| compound | symmetry | functional | elastic constant C44 [GPa] | Poisson's ratio (Hill average) | longitudinal speed of sound in a polycrystal [km/s] | transverse speed of sound in a polycrystal [km/s] | elastic Debye temperature [K] |
|---|---|---|---|---|---|---|---|
| ordered Mg₀.₄Zn₀.₆O | R3m | MACE-MPA-0 (machine-learned potential) | 38.21 | 0.339 | 6.474 | 3.198 | 462.7 |